1. PbCdF₆ (#148): TPSS volume 12.5 Å3/atom
2. SnTi₂Ca₂SiO₁₀ (#5), +0.75% (010) biaxial strain: r2SCAN (remark: without LO-TO splitting) top zone-centre optical mode 925 cm^-1
3. In2BiSb (P-4m2): PBEsol volume 36.2 Å3/atom
4. NiAlMo₂ (#65): LDA calculated bandgap 0.00 eV
5. Ge3C (R3m): SCAN+rVV10 volume 17.0 Å3/atom
6. Cd₃N₂ (#12), in the Ca₃N₂ lattice: r2SCAN electronic DOS in a window of about ±0.4 eV centered on the Fermi energy 0.200 states/eV per atom
7. LiRh₂Si₂ (#127): PBEsol (remark: doubtful) electron-phonon resistivity at 300 K 21.6 μΩ·cm
8. LaCuSe2 (R-3m): PET-MAD-S 1.6 (machine-learned potential) enthalpy of formation -1.33 eV atom⁻¹